Calculated properties

free-standing θ-Al$_2$O$_3$(010) slab (C2/m) with 10 cation layers, pristine surface, indexed using lattice parameters 11.8, 2.9 and 5.6 Å | r2SCAN+rVV10 (remark: not checked against measurements) | surface stress along the cell's 5.61 Å edge (positive if tensile): -1.80 N/m | surface stress perpendicular to the cell's 5.61 Å edge (positive if tensile): 0.42 N/m | magnitude of the shear surface stress along the cell's 5.61 Å edge: 0.62 N/m